{"formula": "HfO8Si2Ti", "sg": "C222, no. 21", "case": "-0.75% strain applied along the [010] axis", "xc": "r2SCAN", "lowest optical phonon at the zone centre (negative if imaginary) [cm⁻¹]": 123.5, "mean lattice thermal conductivity at 300 K [W/(m K)]": 5.823, "mean lattice thermal conductivity at 300 K with a single isotope of each element [W/(m K)]": 5.832}